According to r2SCAN meta-GGA, amorphous SiO2/largely crystalline HfO2 with an oxide layer of 75% Be and 25% Ca (remark: a learned potential made the glass) has a threshold shift of -0.222 V, an added thickness of 1.351 Å and an energy per cation from its crystalline oxide of 0.127 eV.
According to r2SCAN meta-GGA, an a-SiO$_2$/largely crystalline HfO$_2$ stack with a dipole layer of 50% Ga/50% Yb oxide (remark: a learned potential made the glass) has a threshold shift of 0.029 V, an added thickness of 2.250 Å and an energy per cation from its crystalline oxide of 0.203 eV.
At the r2SCAN meta-GGA level, an a-SiO$_2$/largely crystalline HfO$_2$ stack with a dipole layer of 75% V/25% Zr oxide (remark: a learned potential made the glass) shows a threshold shift of -0.141 V, an added thickness of 3.387 Å and an energy per cation from its crystalline oxide of -0.094 eV.
According to r2SCAN meta-GGA, an a-SiO$_2$/largely crystalline HfO$_2$ stack with a dipole layer of ScO_x (remark: a learned potential made the glass) has a threshold shift of -0.062 V, an added thickness of 2.118 Å and an energy per cation from its crystalline oxide of 0.262 eV.
According to r2SCAN meta-GGA, an a-SiO$_2$/largely crystalline HfO$_2$ stack with a dipole layer of 50% Ta/50% V oxide (remark: a learned potential made the glass) has a threshold shift of -0.324 V, an added thickness of 3.477 Å and an energy per cation from its crystalline oxide of -0.038 eV.
According to r2SCAN meta-GGA, an a-SiO$_2$/largely crystalline HfO$_2$ stack with a dipole layer of 75% Ti/25% V oxide (remark: a learned potential made the glass) has a threshold shift of -0.180 V, an added thickness of 2.773 Å and an energy per cation from its crystalline oxide of 0.070 eV.
According to r2SCAN meta-GGA, an a-SiO$_2$/largely crystalline HfO$_2$ stack with a dipole layer of 75% Al/25% Lu oxide (remark: a learned potential made the glass) has a threshold shift of -0.041 V, an added thickness of 2.080 Å and an energy per cation from its crystalline oxide of 0.330 eV.
According to r2SCAN meta-GGA, an a-SiO$_2$/largely crystalline HfO$_2$ stack with a dipole layer of 75% Ga/25% La oxide (remark: a learned potential made the glass) has a threshold shift of -0.151 V, an added thickness of 2.252 Å and an energy per cation from its crystalline oxide of 0.006 eV.
According to r2SCAN meta-GGA, an a-SiO$_2$/largely crystalline HfO$_2$ stack with a dipole layer of 75% Ca/25% Ti oxide (remark: a learned potential made the glass) has a threshold shift of -0.563 V, an added thickness of 2.124 Å and an energy per cation from its crystalline oxide of -0.543 eV.
At the r2SCAN meta-GGA level, an a-SiO$_2$/largely crystalline HfO$_2$ stack with a dipole layer of 75% Th/25% Mo oxide (remark: a learned potential made the glass) shows a threshold shift of -0.302 V, an added thickness of 3.483 Å and an energy per cation from its crystalline oxide of 0.410 eV.
According to r2SCAN meta-GGA, an a-SiO$_2$/largely crystalline HfO$_2$ stack with a dipole layer of 75% Pm/25% W oxide (remark: a learned potential made the glass) has a threshold shift of -0.418 V, an added thickness of 3.039 Å and an energy per cation from its crystalline oxide of -0.319 eV.
At the r2SCAN meta-GGA level, amorphous SiO2/largely crystalline HfO2 with an oxide layer of 75% Al and 25% Ca (remark: a learned potential made the glass) shows a threshold shift of -0.211 V, an added thickness of 1.964 Å and an energy per cation from its crystalline oxide of 0.080 eV.
At the r2SCAN meta-GGA level, an a-SiO$_2$/largely crystalline HfO$_2$ stack with a dipole layer of 75% Lu/25% Be oxide (remark: a learned potential made the glass) shows a threshold shift of -0.246 V, an added thickness of 2.124 Å and an energy per cation from its crystalline oxide of 0.248 eV.
At the r2SCAN meta-GGA level, amorphous SiO2/largely crystalline HfO2 with an oxide layer of 75% Sn and 25% Ti (remark: a learned potential made the glass) shows a threshold shift of -0.177 V, an added thickness of 2.682 Å and an energy per cation from its crystalline oxide of 0.621 eV.
According to r2SCAN meta-GGA, amorphous SiO$_2$/largely crystalline HfO$_2$ with an oxide layer of Mg (dose 10.9×10¹⁴ cations/cm²) (remark: a learned potential made the glass; this method failed its lab check) has a threshold shift of -0.498 V, an added thickness of 2.233 Å and an energy per cation from its crystalline oxide of 0.088 eV.
At the r2SCAN meta-GGA level, an a-SiO$_2$/largely crystalline HfO$_2$ stack with a dipole layer of 50% Al/50% Hg oxide (remark: a learned potential made the glass) shows a threshold shift of -0.323 V, an added thickness of 2.265 Å and an energy per cation from its crystalline oxide of 0.178 eV.